r2SCAN meta-GGA run on amorphous In-Ga oxide (In:Ga = 1:1), O atom (bonded to 3 In and 1 Ga; 2.89 Å from the defect) at interstitial H (charge -1; as a hydroxyl; nearest metals In at 2.4 Å, Ga at 2.4 Å, Ga at 2.5 Å, Ga at 2.8 Å and Ga at 3.1 Å) (remark: such values missed their lab check; a learned potential made the glass; it may ionize in a larger cell; metals trap two of the electrons, and in HSE06 such forms are almost never as stable as charge +1) finished: ¹⁷O quadrupole coupling constant (C_Q) = 4.16 MHz, η_Q = 0.59
r2SCAN meta-GGA run on a-In–Ga–Zn–O with cation ratio In:Ga:Zn = 4:1:1, O atom (bonded to 1 In and 2 Ga; 2.95 Å from the defect) at an O vacancy with one H 3.2 Å away (charge -1; as H on metal; the missing O was bonded to 2 In, 1 Ga and 1 Zn; the metals nearest to the vacant site are Ga at 1.5 Å, In at 1.9 Å, In at 2.1 Å, Ga at 3.7 Å and In at 3.8 Å) (remark: such values missed their lab check; a learned potential made the glass; it may ionize in a larger cell; metals trap two of the electrons, and in HSE06 such forms are almost never as stable as charge +1; includes a lasting rearrangement of the glass) finished: ¹⁷O quadrupole coupling constant (C_Q) = 5.17 MHz, η_Q = 0.79
HSE06 hybrid DFT run on interstitial O atom near the interface of a SiO2 layer on Si(001), 0.4 Å into the Si from interface 1, bonded to 2 Si at charge +2, bonded to 2 Si at charge -2 (remark: one site in one model; the defect moves or rebonds away from this site; its depth differs with its charge) finished: net spin magnetic moment in charge state +1 = 1 μB, shortest bond length of the O atom, to Si, charge state +1 = 1.586 angstrom, Q(O) from IAO analysis, charge state +1 = -0.88 e, largest local magnetic moment by Hirshfeld analysis, on Si, charge state +1 = 0.58 μB
rev-vdW-DF2 run on adlayer of ZrCp on Al-terminated D023-ZrAl3(110), A = 2.45 nm² finished: φ (coverage 2.0 nm⁻²) = 4.06 eV, mean Bader charge per adsorbate at 2.0 per nm² = 0.62 e, φ (coverage 2.9 nm⁻²) = 3.98 eV, mean Bader charge per adsorbate at 2.9 per nm² = 0.56 e, φ (coverage 3.3 nm⁻²) = 3.88 eV, mean Bader charge per adsorbate at 3.3 per nm² = 0.52 e